When a free-standing 1.43 nm thick (001) film of Ru2Al3 (I4/mmm) (10 atomic layers, both faces Al-terminated and cut 1.26 Å above the next Ru layer) is calculated with PBEsol + non-self-consistent spin-orbit coupling on rescaled r2SCAN geometries, the DOS at E_F is 0.206 states/(eV atom).

When a free-standing (010) slab, 0.92 nm thick, of Ni2Si (Pnma) (5-atomic-layer-thick film) is calculated with RPBE on rescaled r2SCAN geometries, the DOS at E_F is 0.638 states/(eV atom).

We ran LDA on PBEsol geometries on random substitution of aluminum by zirconium in AlRu (Pm-3m) (c = 6.1/100 per lattice site, or 12% relative to Al sites only) and found that its DOS at E_F is 0.82 states/(eV atom).

We ran GGA-PBEsol on a free-standing 0.8 nm thick (111) film of Ni (Fm-3m) (4 atomic layers) and found that its DOS at E_F is 1.83 states/(eV atom).

We ran RPBE on rescaled r2SCAN geometries on a free-standing 3.92 nm thick (0001) film of Ta2N (P-3m1) (24 atomic layers, both faces Ta-terminated and cut 1.26 Å above the next N layer) and found that its DOS at E_F is 0.402 states/(eV atom).

When a free-standing (0001) slab, 1.3 nm thick, of TaN (P-6m2) (9 atomic layers thick, Ta-terminated top and bottom, top side covered with 6.7 ordered H adatoms per nm²) is calculated with r²SCAN (remark: a slightly lower magnetic state may exist), the DOS at E_F per conductor atom is 0.208 states/(eV atom).

We ran RPBE on rescaled r2SCAN geometries on a free-standing (110) slab, 0.85 nm thick, of Al2Au (Fm-3m) (4-atomic-layer-thick film) and found that its DOS at E_F is 0.459 states/(eV atom).

We ran r²SCAN on a free-standing (0001) slab, 0.66 nm thick, of TaSi2 (P6222) (3-atomic-layer-thick film) and found that its DOS at E_F is 0.956 states/(eV atom).

When a free-standing 1.68 nm thick (10-10) film of Pd2Si (P-62m) (21 atomic layers, both faces Pd-terminated and cut 0.34 Å above the next Si layer) is calculated with r²SCAN, the DOS at E_F is 0.201 states/(eV atom).

When a free-standing 1.07 nm diameter [001] nanowire of IrSi (Pnma) (40 atoms per repeat, as Ir20Si20) is calculated with PBEsol + non-self-consistent spin-orbit coupling on rescaled r2SCAN geometries, the DOS at E_F is 0.396 states/(eV atom).

We ran LDA on PBEsol geometries on randomly located nitrogen interstitial defects (N_i) in CoSi (P213) (3.1 defects per 100 lattice sites, initialized ferromagnetically) and found that its DOS at E_F is 0.23 states/(eV atom).

We ran RPBE on rescaled r2SCAN geometries on a free-standing (101) slab, 0.75 nm thick, of W2N (I41/amd) (slab of 12 atomic layers with two tungsten-terminated surfaces, each cleaved 0.94 Å above the subsurface N/W layer) (remark: functionals differ widely on its moments) and found that its DOS at E_F is 0.561 states/(eV atom).

When random substitution of aluminum by palladium in ScAl3 (Pm-3m) (c = 2.9/100 per lattice site, or 4% relative to Al sites only) is calculated with r2SCAN on PBEsol geometries, the DOS at E_F is 0.30 states/(eV atom).

When randomly placed S atoms on Al sites in Al (Fm-3m) (2.9 per 100 lattice sites) is calculated with GGA-PBEsol (remark: many defects may have changed form on relaxing), the DOS at E_F is 0.39 states/(eV atom).

When randomly placed Rh atoms on Ir sites in Ir (Fm-3m) (5.8 per 100 lattice sites) is calculated with r2SCAN on PBEsol geometries, the DOS at E_F is 0.85 states/(eV atom).

We ran r²SCAN on a free-standing (110) slab, 0.22 nm thick, of Al3Os2 (I4/mmm) (1-atomic-layer slab) (remark: magnetic here, unlike the bulk, perhaps spuriously) and found that its DOS at E_F is 0.542 states/(eV atom).

We ran LDA on PBEsol geometries on random substitution of nickel by ruthenium in NiSi (Pnma) (c = 6.2/100 per lattice site, or 12% relative to Ni sites only) (remark: a cell changed shape, which a film might not allow) and found that its DOS at E_F is 0.27 states/(eV atom).

When random substitution of ruthenium by silver in Ru (P63/mmc) (c = 12.0/100 per lattice site) is calculated with r2SCAN on PBEsol geometries, the DOS at E_F is 0.84 states/(eV atom).

We ran RPBE on rescaled r2SCAN geometries on a free-standing 1.09 nm thick (001) film of HfSi2 (Cmcm) (6 atomic layers) and found that its DOS at E_F is 0.235 states/(eV atom).

We ran LDA on PBEsol geometries on random substitution of titanium by tungsten in TiN (Fm-3m) (c = 12.0/100 per lattice site, or 24% relative to Ti sites only) and found that its DOS at E_F is 0.39 states/(eV atom).

When a free-standing 0.45 nm thick (100) film of HfN (Fm-3m) (2 atomic layers) is calculated with PBEsol on rescaled r2SCAN geometries, the DOS at E_F is 0.479 states/(eV atom).

We ran PBEsol + non-self-consistent spin-orbit coupling on rescaled r2SCAN geometries on a free-standing [010] NW (diameter 1.35 nm) of PtSi (Pnma) (modeled as a periodic Pt17Si17 cell of 34 atoms) and found that its DOS at E_F is 0.464 states/(eV atom).

When amorphous solid W72B18N10 (generated by melt quenching) is calculated with r2SCAN on PBEsol geometries (remark: a learned potential made the glass), the DOS at E_F is 0.47 states/(eV atom).

We ran GGA-PBEsol on random substitution of molybdenum by argon in Mo (Im-3m) (c = 3.0/100 per lattice site) and found that its DOS at E_F is 0.59 states/(eV atom).

When randomly placed Rh atoms on W sites in W (Im-3m) (12.0 per 100 lattice sites) is calculated with LDA on PBEsol geometries, the DOS at E_F is 0.70 states/(eV atom).

When a free-standing (111) slab, 0.76 nm thick, of OsSi (Pm-3m) (9-layer slab, Si-terminated on both sides) is calculated with PBEsol on rescaled r2SCAN geometries, the DOS at E_F is 0.429 states/(eV atom).

We ran r²SCAN on a free-standing 2.96 nm thick (101) film of Al3Hf (I4/mmm) (D022 structure, 33 atomic layers, both faces Al-terminated and cut 0.90 Å above the next Al layer) (remark: partly reconstructed from the ideal cut) and found that its DOS at E_F is 0.275 states/(eV atom).

When a free-standing 3.66 nm thick (001) film of Al3Zr (I4/mmm) (D023 structure, 25 atomic layers, both faces Al-terminated and cut 2.14 Å above the next Al/Zr layer) is calculated with PBEsol on rescaled r2SCAN geometries, the DOS at E_F is 0.360 states/(eV atom).

We ran GGA-PBEsol on randomly placed Y atoms on Si sites in YSi (Cmcm) (6.2 per 100 lattice sites, or 12% of the Si sites) and found that its DOS at E_F is 0.68 states/(eV atom).

When a free-standing (100) slab, 0.49 nm thick, of Al2Pt (Fm-3m) (3-layer slab, Al-terminated on both sides) is calculated with r²SCAN, the DOS at E_F is 0.295 states/(eV atom).

We ran PBEsol on rescaled r2SCAN geometries on a free-standing (110) slab, 0.95 nm thick, of AlSc (Pm-3m) (4-atomic-layer-thick film) and found that its DOS at E_F is 0.626 states/(eV atom).